Computed values

Ca2Sb2Te5 in P-3m1, #164 was studied in r2SCAN+rVV10, where its G-modulus equals 21 GPa and its modulus of elasticity equals 53 GPa.
Within PBEsol, Mg2B in P-3m1, #164 is found to have a G-modulus of 41 GPa and a modulus of elasticity of 101 GPa.
GaInMgTe4 in I-4, #82 was studied in r²SCAN, where its G-modulus equals 16 GPa and its modulus of elasticity equals 39 GPa.
PbBrCl in Pnma was studied in r2SCAN+rVV10, where its G-modulus equals 16 GPa and its modulus of elasticity equals 41 GPa.
Within r²SCAN, Ta9Ti7Ba6O42 in P3, #143 is found to have a G-modulus of 84 GPa and a modulus of elasticity of 213 GPa.
Within r²SCAN, Zr6C5 in C2/m, #12 is found to have a G-modulus of 147 GPa and a modulus of elasticity of 352 GPa.
Ti2NbSn in Cmcm was studied in PBEsol, where its G-modulus equals 61 GPa and its modulus of elasticity equals 159 GPa.
Within r²SCAN, Co13Ga3 in Amm2 is found to have a G-modulus of 79 GPa and a modulus of elasticity of 208 GPa.
Within r²SCAN, La3AlTe6 in Cmc21 is found to have a G-modulus of 17 GPa and a modulus of elasticity of 45 GPa.
Within r2SCAN+rVV10, SrCa3Sn4O12 in Pm is found to have a G-modulus of 88 GPa and a modulus of elasticity of 226 GPa.
Within r2SCAN+U, Ni18MnO20 in I4/mmm is found to have a G-modulus of 102 GPa and a modulus of elasticity of 262 GPa.
ZnCa2Si in Amm2, #38 was studied in r²SCAN, where its G-modulus equals 32 GPa and its modulus of elasticity equals 77 GPa.
Within r²SCAN, ZnGa10O16 in R3m is found to have a G-modulus of 82 GPa and a modulus of elasticity of 214 GPa.
Within r²SCAN, La4PdCu3 in Pmm2 is found to have a G-modulus of 10 GPa and a modulus of elasticity of 27 GPa.
Within r²SCAN, Ag5BiO4 in P21/c is found to have a G-modulus of 13 GPa and a modulus of elasticity of 37 GPa.
GaNb3N4 in Pm-3m was studied in PBEsol, where its G-modulus equals 58 GPa and its modulus of elasticity equals 164 GPa.
YHfRh in P4/nmm was studied in r2SCAN+rVV10, where its G-modulus equals 24 GPa and its modulus of elasticity equals 65 GPa.
indium niobate in C2/m, #12 was studied in r²SCAN, where its G-modulus equals 46 GPa and its modulus of elasticity equals 127 GPa.
Within r2SCAN+rVV10, PtRb2As2 in Cmcm, #63 is found to have a G-modulus of 12 GPa and a modulus of elasticity of 31 GPa.
Bi2Ba2RbO7 in I4mm, #107 was studied in r²SCAN, where its G-modulus equals 47 GPa and its modulus of elasticity equals 121 GPa.
Sn3Zr5 in P63/mcm, #193 was studied in r2SCAN+rVV10, where its G-modulus equals 61 GPa and its modulus of elasticity equals 155 GPa.
Ta2NiAs in P21/m was studied in r2SCAN+rVV10, where its G-modulus equals 104 GPa and its modulus of elasticity equals 272 GPa.
Within PBEsol, TlCaSr in Pnma, #62 is found to have a G-modulus of 13 GPa and a modulus of elasticity of 34 GPa.
Ag2Ba2Te3 in C2/m, #12 was studied in r2SCAN+rVV10, where its G-modulus equals 17 GPa and its modulus of elasticity equals 45 GPa.
βII-lithium iron silicate was studied in r2SCAN+U, where its G-modulus equals 48 GPa and its modulus of elasticity equals 124 GPa.
yttrium heptatantalate in P-6c2, #188 was studied in r²SCAN, where its G-modulus equals 57 GPa and its modulus of elasticity equals 156 GPa.
Within r²SCAN, Sc2GeTe4 in R-3m is found to have a G-modulus of 16 GPa and a modulus of elasticity of 40 GPa.
Within r²SCAN, Ni3MnGe2 in P21/m, #11 is found to have a G-modulus of 37 GPa and a modulus of elasticity of 103 GPa.
triclinic strontium pyrovanadate was studied in r²SCAN, where its G-modulus equals 25 GPa and its modulus of elasticity equals 67 GPa.
Within r²SCAN, Sc2GeSe in Cmcm, #63 is found to have a G-modulus of 55 GPa and a modulus of elasticity of 138 GPa.
BiIn2Sm in P4/mmm, #123 was studied in r²SCAN, where its G-modulus equals 19 GPa and its modulus of elasticity equals 52 GPa.
SnIrLu in P-62m, #189 was studied in r²SCAN, where its G-modulus equals 51 GPa and its modulus of elasticity equals 137 GPa.